Simulation summary

BaPd2S4 (P21/m, monoclinic), +1.6% biaxial strain parallel to (001) / HSE06 / computed band gap 1.76 eV